DFT results

1. HfN (P-62m), biaxially strained by +1.5% in the (0001) plane: MS2 D(E) averaged from about 0.2 eV below to about 0.2 eV above EF 0.622 states/eV per atom
2. Ge3Si4C3 (Cm), external pressure of 16 GPa: MN15-L (remark: doubtful: the k-mesh, or the interpolation on it, may be too coarse) D(E) averaged from about 0.2 eV below to about 0.2 eV above EF 0.112 states/eV per atom
3. RuAgCu2 (P2/m), in the NiAgCu2 lattice: optB86b-vdW D(E) averaged from about 0.2 eV below to about 0.2 eV above EF 0.687 states/eV per atom, average electron speed at the Fermi level 3.755 10⁵ m/s
4. TaNbAsBi (Cm): DFT (PBEsol) D(E) averaged from about 0.2 eV below to about 0.2 eV above EF 0.265 states/eV per atom
5. L10-ordered FeAu: hybrid DFT (HSE06) D(E) averaged from about 0.2 eV below to about 0.2 eV above EF 0.440 states/eV per atom, spin polarization around the Fermi energy -45.92 %, arithmetic mean of the Voigt and Reuss shear moduli 19.13 GPa, Hill Young's modulus EH 54.27 GPa, elastic stiffness c11 161.9 GPa, elastic stiffness c12 56.75 GPa
6. Ag7In (Fmmm): hybrid DFT (HSE06) D(E) averaged from about 0.2 eV below to about 0.2 eV above EF 0.224 states/eV per atom
7. In2Sb2S3Te3 (P2/m): TPSS (remark: doubtful) D(E) averaged from about 0.2 eV below to about 0.2 eV above EF 0.248 states/eV per atom
8. tetragonal Pt2Si: DFT-LDA D(E) averaged from about 0.2 eV below to about 0.2 eV above EF 0.252 states/eV per atom, average electron speed at the Fermi level 10.46 10⁵ m/s